{"formula": "CoSi₂ thermal ALD (substrate: Si-terminated CoSi₂(111), first pulse: Co(iPr-amd)2, second pulse: Si₂H₆)", "case": "doses: 10 Pa for 2 s then 100 Pa for 10 s, with 5 s purges, iPr-amd: N,N'-diisopropylacetamidinate", "xc": "a mean-field microkinetic model on optB88-vdW//rev-vdW-DF2 (worse than guessing on published processes)", "remark": "this model missed its lab check; growth from the precursor alone may be false; the precursor already loosens a ligand as it lands; the model has no sink for the precursor's carbon, so any that stays limits growth; saturation is unsure, as dense layers rebuild the surface; self-limited growth, with solid Si3N4 favoured; growth that counts as self-limited may still rise with the dose", "net growth per cycle (GPC) of Co at 400 °C [atoms/nm²]": 7.7, "net growth per cycle (GPC) of Si at 400 °C [atoms/nm²]": 15}
{"formula": "thermal ALD of CoSi on Co/Si-terminated CoSi(100) from CoH(PF3)4, then Si3H8", "case": "doses: 10 Pa for 2 s then 100 Pa for 10 s, with 5 s purges", "xc": "a mean-field microkinetic model on r2SCAN+rVV10//rev-vdW-DF2 (worse than guessing on published processes)", "remark": "this model missed its lab check; growth from the precursor alone may be false; the slab's lower magnetic state isn't used; no growth of CoSi, with solid SiP favoured; that may be false, as this functional puts deposition too far uphill", "net growth per cycle (GPC) of Co at 400 °C [atoms/nm²]": 0.00, "net growth per cycle (GPC) of Si at 400 °C [atoms/nm²]": 0.00}